HfSiO4 in I41/amd, start: r²SCAN by G0W0@r2SCAN → least direct gap by G0W0 from r2SCAN 8.62 eV, excess of the least direct gap over the band gap by G0W0 from r2SCAN 0.37 eV
tetragonal SrAu2O4 in No. 88 by DFT-r2SCAN → static permittivity that screens a point charge 9.5
Sm3Ru2Ge4 in C2/m by DFT-r2SCAN → shear modulus 53 GPa, Young's modulus 136 GPa
orthorhombic MgHgSe2 in No. 31 by r2SCAN+rVV10 → density 5.79 g/cm³, energy above competing phases 35 meV/atom, cohesive energy 2.82 eV/atom
rhombohedral Pd4ZnAl3 in No. 166 by DFT-r2SCAN → density 8.41 g/cm³, energy above competing phases 21 meV/atom, cohesive energy 4.40 eV/atom, states at Fermi level 0.33 per eV per atom
scheelite-type YAsO4 in I41/a by DFT-HSE06 → calculated band gap 6.14 eV
BaSbSe2F in P-1 by r2SCAN+rVV10 → shear modulus 15 GPa, Young's modulus 37 GPa
hexagonal LaSi2 in No. 191 by DFT-r2SCAN → magnetic moment 0.00 μB/atom
orthorhombic Sc2Zn3Al3 in No. 47 by r2SCAN+rVV10 → formation energy -0.40 eV/atom
cubic AuIn15As16 in No. 217 by r2SCAN+rVV10 → bulk modulus 60 GPa
cristobalite-type BAsO4, Ge on the As site by r2SCAN, against HSE06's band edges → defect's acceptor level, above the valence-band top 2.46 eV
hexagonal BaGeTeO6 in No. 188 by DFT-r2SCAN → formation energy -1.98 eV/atom
CaHf4N6 in Cmcm by DFT-HSE06 → calculated least direct gap 1.54 eV, calculated band gap with spin-orbit coupling 1.54 eV
BiInO3 in Pna21 by DD-r2SCANH with spin-orbit coupling → excess of the least direct gap over the band gap by DD-r2SCANH 0.11 eV
monoclinic Ba4InI3 in No. 13 by r2SCAN+rVV10 → density 4.88 g/cm³, energy above competing phases 26 meV/atom, cohesive energy 3.34 eV/atom, states at Fermi level 0.47 per eV per atom
rhombohedral Bi2SnSe4 in No. 166 by G0W0@r2SCAN (with r2SCAN's spin-orbit coupling added) → calculated least direct gap by G0W0 with spin-orbit coupling 0.29 eV, calculated excess of the least direct gap over the band gap by G0W0 with spin-orbit coupling 0.00 eV
trigonal Na2Sn(OH)6 in No. 147 by DFT-HSE06 → calculated band gap 5.71 eV
hexagonal ScMnGe in No. 189 by DFT-r2SCAN → magnetic moment 0.00 μB/atom
Sr2IrSi in Pnma by DFT-r2SCAN → volume 27.8 Å³/atom
monoclinic PrSbO4 in No. 14 by r2SCAN+rVV10 → volume 13.4 Å³/atom
hexagonal DyCuGe in No. 186 by DFT-r2SCAN → volume 18.7 Å³/atom
Zr3TlS in Cmcm by DFT-r2SCAN → shear modulus 40 GPa, Young's modulus 107 GPa
MnZn15 in P-6m2 by DFT-r2SCAN → formation energy -0.02 eV/atom
triclinic Ag2HgSnTeSe3(02-3) surface in No. 1 by HSE06, as a correction to r2SCAN+rVV10 (remark: a learned potential puts a cut that couldn't be used 0.09 J/m² lower) → ionisation energy by HSE06 at the most stable face 5.73 eV, electron affinity by HSE06 5.08 eV
TeSe2O6 in P21/c, (001) surface by r2SCAN+rVV10 (remark: the crystal distorts in a learned potential) → semilocal electron affinity 3.86 eV, semilocal ionisation energy 5.92 eV
orthorhombic ZnGaGeAs3(111) surface in No. 17 by DFT-r2SCAN (remark: may be polar) → surface energy 0.82 J/m2
orthorhombic Sr3ZnSn2 in No. 62 by DFT-r2SCAN → energy of the cheapest swap of two unlike atoms 0.94 eV
orthorhombic PaMnSi2(150) surface in No. 63 by r2SCAN+rVV10 → work function 3.95 eV
triclinic La8Ir8O23(CO) in No. 1, treated as non-magnetic by DFT-r2SCAN → volume 12.7 Å³/atom
hexagonal NaGeN in No. 186 by DFT-HSE06 → calculated band gap 2.67 eV
La4Bi2Te in I-42d by r2SCAN+rVV10 → elongation of the equilibrium shape 1, flatness of the equilibrium shape 1.03, share of the equilibrium shape on its main form of face 16 %, mean surface energy of the equilibrium shape 0.945 J/m², formation energy of a 5 nm particle -1.026 eV per atom, sphericity of the equilibrium shape 0.98
orthorhombic HfSn7O16(010) surface in No. 71 by DFT-r2SCAN → surface energy 1.32 J/m2